First-principles data

compound; symmetry; system; functional; result; experiment
tungsten carbide W6C5; C2/m; -; PET-OMat-S (machine-learned potential); min. optical phonon freq. at Γ (imag. as negative) 96.19 cm-1; -
rhombohedral germanium telluride; -; -0.8% biaxial strain parallel to (11-20); CHGNet 0.3.0 (machine-learned potential); min. optical phonon freq. at Γ (imag. as negative) 44.72 cm-1; -
hcp copper; -; -; GFN1-xTB (tight binding); min. optical phonon freq. at Γ (imag. as negative) 65.57 cm-1; -
ordered In0.125Ga0.875Se0.875S0.125; P3m1; -; PET-OMAD-S+D3(BJ) (machine-learned potential); min. optical phonon freq. at Γ (imag. as negative) 14.73 cm-1; -
Ge2Sc2Te5; P-3m1; -1.2% biaxial strain parallel to (0001); rVV10; min. optical phonon freq. at Γ (imag. as negative) 16.78 cm-1; -
Sc2Se2Te; -; 2D form, strained +1.2% along both in-plane axes; DFT (PBEsol); min. optical phonon freq. at Γ (imag. as negative) 59.31 cm-1; -
boron nitride; -; 2D form, strained +0.8% along both in-plane axes; DFT (PBEsol); min. optical phonon freq. at Γ (imag. as negative) 802.9 cm-1; -
HfSSe; P3m1; +3% uniaxial strain along [0001]; optB88-vdW; min. optical phonon freq. at Γ (imag. as negative) 112.6 cm-1; -
HgGeSbBi; R3m; -; PET-OMAD-S (machine-learned potential); min. optical phonon freq. at Γ (imag. as negative) 19.78 cm-1; -
SiO2; Pna21; +1.6% uniaxial strain along [001], other dimensions held; MACE-MPA-0 (machine-learned potential); min. optical phonon freq. at Γ (imag. as negative) 86.44 cm-1; -
4H-germanium; -; -; DFT (r2SCAN); min. optical phonon freq. at Γ (imag. as negative) 51.53 cm-1; -
GaAl2NP2; P3m1; at 1.5 GPa; DFT (PBE); min. optical phonon freq. at Γ (imag. as negative) 84.87 cm-1; -
cubic antiperovskite Ba3NSb; -; -; DFT (PBEsol); min. optical phonon freq. at Γ (imag. as negative) -171.6 cm-1; -
zhangpeishanite (BaFCl); -; -; DFT (PBE); "min. optical phonon freq. at Γ (imag. as negative) 75.96 cm-1; mean high-frequency relative permittivity 2.922; mean long-wavelength refractive index 1.709; birefringence n∥ − n⊥ relative to the optic axis -0.012"; refractive index = 1.64 (tetragonal, at 589 nm, single index listed)
AgSrPO4; Cmcm; -; MACE-MPA-0+D3(BJ) (machine-learned potential); min. optical phonon freq. at Γ (imag. as negative) 36.28 cm-1; -
scandium tantalate; Cmc2_1; -; MACE-MPA-0+D3(BJ) (machine-learned potential); min. optical phonon freq. at Γ (imag. as negative) 56.71 cm-1; -
cubic perovskite strontium titanate; -; applied [110]–[001] shear of +1.5%; CHGNet 0.3.0 (machine-learned potential); min. optical phonon freq. at Γ (imag. as negative) -73.86 cm-1; -
intermetallic La3Pb; Pm-3m; -; r2SCAN+SOC; min. optical phonon freq. at Γ (imag. as negative) 66.95 cm-1; -
h-Al2Ti; -; -1.2% biaxial strain parallel to (001); DFT (PBE); min. optical phonon freq. at Γ (imag. as negative) 227.0 cm-1; -
LaSO; Cmce; [100] axis strained uniaxially by -0.75%; DFT (PBEsol); min. optical phonon freq. at Γ (imag. as negative) 66.22 cm-1; -
ordered In0.75Al0.25Se; I-42m; -; PET-OMat-S (machine-learned potential); min. optical phonon freq. at Γ (imag. as negative) -35.15 cm-1; -
anti-NiAs-type niobium nitride; -; [0001] axis strained uniaxially by -1%; PET-OMAD-S (machine-learned potential); min. optical phonon freq. at Γ (imag. as negative) 181.8 cm-1; -
intermetallic IrCo2Ni; P-6m2; -; PET-OMat-S (machine-learned potential); min. optical phonon freq. at Γ (imag. as negative) 100.2 cm-1; -
alpha-tin monoxide; P4/nmm; -2% biaxial strain parallel to (001); rVV10; min. optical phonon freq. at Γ (imag. as negative) 111.8 cm-1; -